According to PBE0@PBE, In2Al2PAs3 (010) (space group Cm, #8) (slab thickness = 6.2 Å) has a calculated direct gap E_g,dir of 1.751 eV. According to PBE, W14TaMo (space group I-42m, #121) has a mean atomic volume of 16 A^3/atom. At the r2SCAN level, a palladium-for-platinum substitution (10-fold site) in PtNi3GeSi (space group P3m1, #156) (16.7% Pd-doped) shows a DOS near E_F (about ±0.4 eV) of 0.454 states/eV per atom. At the PBEsol level, a phosphorus-for-sulfur substitution in a sheet of InS (25% P-doped) (remark: doubtful) shows a total spin magnetic moment of the cell of 0.361 μB and a largest local magnetic moment (spin contribution) of 0.067 μB.